DFT results

crystal & space group & system & theory & remark & result \\
\hline
bare anatase-phase TiO$_{2}$ (101) substrate & - & Cl atom (bonded to Si, and to Ti of the surface; one of 2 alike) of intact adsorbed SiH2Cl2, coverage 0.86 per nm² & r²SCAN+rVV10 & at best metastable, as a reacted form is lower & r(Cl-Si) 2.06 Å; r(Cl_ads–Ti_surf) 2.95 Å; height relative to the topmost heavy atom of the surface before adsorption 1.9 Å \\
4H-SiC & No. 186 & defect pair of chlorine incorporated on the carbon sublattice and gallium incorporated on the silicon sublattice, 4H polytype, charge -2, C1 symmetry & HSE06 at r²SCAN's lattice & - & length of the shortest Cl–Si bond at the defect center 2.142 Å \\